hybrid DFT (HSE06) gives a F atom occupying an O site (FO) in SiO$_{2}$ glass (averaged over sites) (remark: this method failed its lab check; a learned potential made the glass; HSE06 spreads holes too much in silica) a Hubbard correlation energy U_eff of the center with charge 0 of 0.33 eV.

hybrid DFT (HSE06) gives a Te atom occupying a Si site (TeSi) in Si$_{2}$N$_{2}$O glass (averaged over sites) (remark: this method failed its lab check in oxides; a learned potential made the glass; only 3 of 6 sites gave a value) a Hubbard correlation energy U_eff of the center with charge +1 of 0.19 eV and a Hubbard correlation energy U_eff of the center with charge 0 of 3.12 eV.

hybrid DFT (HSE06) gives a Si atom occupying an O site (SiO) in Ta$_{2}$O$_{5}$ glass (averaged over sites) (remark: this method failed its lab check; a learned potential made the glass) a Hubbard correlation energy U_eff of the center with charge 0 of 0.76 eV and a Hubbard correlation energy U_eff of the center with charge -1 of -0.15 eV.

hybrid DFT (HSE06) predicts that Cl in an interstitial position (Cl$_{i}$) in Ga$_{2}$O$_{3}$ glass (averaged over sites) (remark: this method failed its lab check; a learned potential made the glass) has a Hubbard correlation energy U_eff of the center with charge 0 of -0.75 eV.